DFT results

With DFT (r2SCAN), we obtain for YThPd₂ (space group Amm2, orthorhombic) a CIELAB lightness of 75, a colour parameter a* of -1, a b* value of 5 and a metric chroma C*ab of 5.

Calculations on BaCaGa₃ (space group Cmcm, orthorhombic) with DFT (r2SCAN) yield a reflectance at a wavelength of 450 nm of 40 %, a reflectance at a wavelength of 550 nm of 44 %, a reflectance at a wavelength of 633 nm of 49 % and a reflectance at a wavelength of 650 nm of 50 %.

Calculations on TlCdO(PO₄) (space group C2/c, monoclinic) with DFT (r2SCAN) yield an average Bader volume per Tl atom of 15.4 Å^3, an average Bader volume per Cd atom of 15.6 Å^3, an average Bader volume per P atom of 2.9 Å^3 and an average Bader volume per O atom of 14.3 Å^3.

With DFT (r2SCAN), we obtain for DyIr₂B₂ (space group Fddd, orthorhombic) a mean imaginary part of the interband dielectric function from 800 to 2500 nm of 18.

Calculations on BaGa₂Si₂O₈ (space group P2₁/c, monoclinic) with DFT (r2SCAN) yield an average Bader volume per Ba atom of 25.5 Å^3, an average Bader volume per Ga atom of 8.8 Å^3, an average Bader volume per Si atom of 2.8 Å^3 and an average Bader volume per O atom of 17.6 Å^3.

With DFT (r2SCAN), we obtain for La₂NiGe₂ (space group C2/m, monoclinic) a ΔHf of -0.8 eV per atom.

Calculations on L21 GdAg₂In with DFT (r2SCAN) yield a reflectance at a wavelength of 450 nm of 43 %, a reflectance at a wavelength of 550 nm of 46 %, a reflectance at a wavelength of 633 nm of 52 % and a reflectance at a wavelength of 650 nm of 57 %.

Calculations on FeSbTe (space group P2₁/c, monoclinic) with DFT (r2SCAN) yield an average Bader volume per Fe atom of 12.8 Å^3, an average Bader volume per Sb atom of 24.4 Å^3 and an average Bader volume per Te atom of 26.9 Å^3.